According to r2SCAN meta-GGA, IrMoSi (space group Pnma) has a Drude plasma energy ħΩ_p of 1.55 eV, a Fermi velocity vF (rms) of 2.30 ×10⁵ m/s, an interconnect figure of merit ρλ of 52.4 ×10⁻¹⁶ Ω m², a ħω_p,min of 1.39 eV, an ωp,max of 1.75 eV and a resistivity × MFP along the best axis of 38.1 ×10⁻¹⁶ Ω m².
At the r2SCAN meta-GGA level, Ca4Cu2Au5 (space group P2/m) shows a Drude plasma energy ħΩ_p of 4.34 eV, a Fermi velocity vF (rms) of 6.98 ×10⁵ m/s, an interconnect figure of merit ρλ of 19.6 ×10⁻¹⁶ Ω m², a ħω_p,min of 4.00 eV, an ωp,max of 4.59 eV and a resistivity × MFP along the best axis of 17.5 ×10⁻¹⁶ Ω m².
At the r2SCAN meta-GGA level, Pd8Sb2Se (space group C2/m) shows a Drude plasma energy ħΩ_p of 3.67 eV, a Fermi velocity vF (rms) of 4.86 ×10⁵ m/s, an interconnect figure of merit ρλ of 18.8 ×10⁻¹⁶ Ω m², a ħω_p,min of 2.51 eV, an ωp,max of 4.13 eV and a resistivity × MFP along the best axis of 14.1 ×10⁻¹⁶ Ω m².
According to r2SCAN meta-GGA, SnV₄C₂S (space group P-6m2) has a Drude plasma energy ħΩ_p of 3.14 eV, a Fermi velocity vF (rms) of 3.17 ×10⁵ m/s, an interconnect figure of merit ρλ of 17.6 ×10⁻¹⁶ Ω m², a ħω_p,min of 1.35 eV, an ωp,max of 3.73 eV and a resistivity × MFP along the best axis of 12.5 ×10⁻¹⁶ Ω m².
At the r2SCAN meta-GGA level, Rh₄NiCa₂B₄ (space group Fmmm) shows a Drude plasma energy ħΩ_p of 2.12 eV, a Fermi velocity vF (rms) of 4.75 ×10⁵ m/s, an interconnect figure of merit ρλ of 54.3 ×10⁻¹⁶ Ω m², a ħω_p,min of 2.03 eV, an ωp,max of 2.23 eV and a resistivity × MFP along the best axis of 47.5 ×10⁻¹⁶ Ω m².
According to r2SCAN meta-GGA, In₄Rh₄Ba₃ (space group I-43m) has a Drude plasma energy ħΩ_p of 2.49 eV, a Fermi velocity vF (rms) of 2.75 ×10⁵ m/s and an interconnect figure of merit ρλ of 25.1 ×10⁻¹⁶ Ω m².
According to r2SCAN meta-GGA, Sn₄ZnAu₃Ba₂ (space group P-4m2) has a Drude plasma energy ħΩ_p of 4.71 eV, a Fermi velocity vF (rms) of 7.83 ×10⁵ m/s, an interconnect figure of merit ρλ of 18.0 ×10⁻¹⁶ Ω m², a ħω_p,min of 3.17 eV, an ωp,max of 5.32 eV and a resistivity × MFP along the best axis of 14.1 ×10⁻¹⁶ Ω m².
According to r²SCAN+rVV10, La4Bi3 (space group I-43d) has a Drude plasma energy ħΩ_p of 1.22 eV, a Fermi velocity vF (rms) of 1.69 ×10⁵ m/s, an interconnect figure of merit ρλ of 65.6 ×10⁻¹⁶ Ω m² and a current spin polarization of 17 %.
At the r2SCAN meta-GGA level, PdPt₂Ge (space group Fmmm) shows a Drude plasma energy ħΩ_p of 1.98 eV, a Fermi velocity vF (rms) of 4.20 ×10⁵ m/s, an interconnect figure of merit ρλ of 55.2 ×10⁻¹⁶ Ω m², a ħω_p,min of 1.94 eV, an ωp,max of 2.06 eV and a resistivity × MFP along the best axis of 49.6 ×10⁻¹⁶ Ω m².
According to r2SCAN meta-GGA, YSc3Al8 (space group R3m) has a Drude plasma energy ħΩ_p of 3.71 eV, a Fermi velocity vF (rms) of 4.16 ×10⁵ m/s, an interconnect figure of merit ρλ of 16.0 ×10⁻¹⁶ Ω m², a ħω_p,min of 3.59 eV, an ωp,max of 3.76 eV and a resistivity × MFP along the best axis of 15.5 ×10⁻¹⁶ Ω m².
At the r2SCAN meta-GGA level, In4GaSn (space group C2/m) shows a Drude plasma energy ħΩ_p of 5.42 eV, a Fermi velocity vF (rms) of 8.20 ×10⁵ m/s, an interconnect figure of merit ρλ of 15.0 ×10⁻¹⁶ Ω m², a ħω_p,min of 4.86 eV, an ωp,max of 5.94 eV and a resistivity × MFP along the best axis of 13.0 ×10⁻¹⁶ Ω m².
At the r2SCAN meta-GGA level, In₂ZnZr (space group P4/mmm) shows a Drude plasma energy ħΩ_p of 5.31 eV, a Fermi velocity vF (rms) of 9.47 ×10⁵ m/s, an interconnect figure of merit ρλ of 17.2 ×10⁻¹⁶ Ω m², a ħω_p,min of 5.29 eV, an ωp,max of 5.31 eV and a resistivity × MFP along the best axis of 17.0 ×10⁻¹⁶ Ω m².